DFT results

monoclinic LiFeMoO₄Cl [P2₁/m]
functional: r2SCAN+U shifted to the HSE06 gap
onset of direct absorption at 1 per μm: 2.96 eV
calculated onset above band gap: 0.11 eV
onset of direct absorption at 10 per μm: 3.31 eV
direct absorption at 589 nm: 0.00 per μm
efficiency of an ideal solar cell 0.5 μm thick by direct absorption: 4.1 %

C28H32CdN2O4P2S4 [P-1]
functional: r2SCAN+rVV10 shifted to the HSE06 gap
onset of direct absorption at 1 per μm: 2.87 eV
calculated onset above band gap: 0.03 eV
onset of direct absorption at 10 per μm: 4.24 eV
direct absorption at 589 nm: 0.00 per μm
efficiency of an ideal solar cell 0.5 μm thick by direct absorption: 1.6 %

Rb2HfS3 [Cmcm]
functional: r2SCAN+rVV10 shifted to the HSE06 gap
onset of direct absorption at 1 per μm: 2.86 eV
calculated onset above band gap: 0.03 eV
onset of direct absorption at 10 per μm: 3.06 eV
direct absorption at 589 nm: 0.00 per μm
efficiency of an ideal solar cell 0.5 μm thick by direct absorption: 6.2 %

orthorhombic indium trifluoride [Pnma]
functional: r2SCAN shifted to the HSE06 gap
onset of direct absorption at 1 per μm: 6.79 eV
calculated onset above band gap: 0.37 eV
onset of direct absorption at 10 per μm: 7.22 eV
direct absorption at 589 nm: 0.00 per μm
efficiency of an ideal solar cell 0.5 μm thick by direct absorption: 0.0 %

Y3TaO7 [P-1]
functional: r2SCAN shifted to the HSE06 gap
onset of direct absorption at 1 per μm: 5.57 eV
calculated onset above band gap: 0.33 eV
onset of direct absorption at 10 per μm: 5.89 eV
direct absorption at 589 nm: 0.00 per μm
efficiency of an ideal solar cell 0.5 μm thick by direct absorption: 0.0 %

triclinic C₈H₈BrNO₄S [P1̄]
functional: r2SCAN+rVV10 shifted to the HSE06 gap
onset of direct absorption at 1 per μm: 4.81 eV
calculated onset above band gap: 0.13 eV
onset of direct absorption at 10 per μm: 4.83 eV
direct absorption at 589 nm: 0.00 per μm
efficiency of an ideal solar cell 0.5 μm thick by direct absorption: 0.0 %

triclinic V₄OF₁₁ [P1̄]
functional: r2SCAN+U shifted to the HSE06 gap
onset of direct absorption at 1 per μm: 3.20 eV
calculated onset above band gap: 0.29 eV
onset of direct absorption at 10 per μm: 3.47 eV
direct absorption at 589 nm: 0.00 per μm
efficiency of an ideal solar cell 0.5 μm thick by direct absorption: 3.2 %

titanium(IV) oxide(H)
functional: r2SCAN shifted to the HSE06 gap
onset of direct absorption at 1 per μm: 4.41 eV
calculated onset above band gap: 0.20 eV
onset of direct absorption at 10 per μm: 4.58 eV
direct absorption at 589 nm: 0.00 per μm
efficiency of an ideal solar cell 0.5 μm thick by direct absorption: 0.0 %

rhombohedral cesium potassium magnesium hydride CsK₂Mg₃H₉ [R3̄m]
functional: r2SCAN shifted to the HSE06 gap
onset of direct absorption at 1 per μm: 4.70 eV
calculated onset above band gap: 1.02 eV
onset of direct absorption at 10 per μm: 5.49 eV
direct absorption at 589 nm: 0.00 per μm
efficiency of an ideal solar cell 0.5 μm thick by direct absorption: 0.0 %

monoclinic SrS₃O₁₀ [P2₁/c]
functional: r2SCAN shifted to the HSE06 gap
onset of direct absorption at 1 per μm: 7.75 eV
calculated onset above band gap: 0.53 eV
onset of direct absorption at 10 per μm: 8.57 eV
direct absorption at 589 nm: 0.00 per μm
efficiency of an ideal solar cell 0.5 μm thick by direct absorption: 0.0 %

Na2Np2O7 [P21/c]
functional: r2SCAN shifted to the HSE06 gap
onset of direct absorption at 1 per μm: 3.63 eV
calculated onset above band gap: 0.42 eV
onset of direct absorption at 10 per μm: 4.52 eV
direct absorption at 589 nm: 0.00 per μm
efficiency of an ideal solar cell 0.5 μm thick by direct absorption: 0.9 %

monoclinic TlCuPS₃ [P2₁/c]
functional: r2SCAN shifted to the HSE06 gap
onset of direct absorption at 1 per μm: 3.23 eV
calculated onset above band gap: 0.19 eV
onset of direct absorption at 10 per μm: 3.56 eV
direct absorption at 589 nm: 0.00 per μm
efficiency of an ideal solar cell 0.5 μm thick by direct absorption: 2.5 %